Calculated properties

r²SCAN+U+rVV10 run on orthorhombic TcMoCsO7 in Pnnm, no. 58, (301) slab finished: surface energy = 0.38 J/m²
r²SCAN run on orthorhombic Nb3PdKO9 in Pnc2, no. 30, (100) slab finished: surface energy = 0.81 J/m²
r²SCAN+rVV10 run on monoclinic Al5LiTe8 in C2, no. 5, (100) slab finished: surface energy = 0.45 J/m²
PBEsol run on monoclinic AlThLa5Ge5 in P21/m, no. 11, (23-1) slab finished: surface energy = 0.97 J/m²
r²SCAN run on tetragonal Pt2SmGe2 in P4/nmm, no. 129, (100) slab finished: surface energy = 1.14 J/m²
r²SCAN run on orthorhombic GaPt3Si5 in Imm2, no. 44, (031) slab finished: surface energy = 0.93 J/m²
r²SCAN run on Gd(CN2)F in Pnma, (101) surface finished: surface energy = 0.62 J/m²
r²SCAN+rVV10 run on orthorhombic ordered MgTe0.5S0.5 in Pna21, no. 33, (110) slab finished: surface energy = 0.55 J/m²
r²SCAN run on tetragonal Pt2Sm5Sb in I4/mcm, no. 140, (001) slab finished: surface energy = 0.76 J/m²
r²SCAN run on trigonal Sc2TeO6 in P321, no. 150, (10-11) slab (remark: may be polar) finished: surface energy = 1.35 J/m²
RPBE run on Pt3Te8 in R-3, (02-21) surface (remark: perhaps lowered by a distortion) finished: surface energy = 0.14 J/m²
PBEsol run on orthorhombic ZnV2N in Cmcm, no. 63, (150) slab finished: surface energy = 1.97 J/m²
r²SCAN run on orthorhombic PtHo3 in Pnma, no. 62, (021) slab finished: surface energy = 1.16 J/m²
r²SCAN+rVV10 run on tetragonal ordered Sn0.5Ge0.5Se2 in I-4, no. 82, (101) slab finished: surface energy = 0.50 J/m²
r²SCAN+rVV10 run on TiBe3 in R-3m, (10-11) surface finished: surface energy = 2.87 J/m²
r²SCAN run on monoclinic SnBeZnGeN4 in Pc, no. 7, (010) slab finished: surface energy = 1.72 J/m²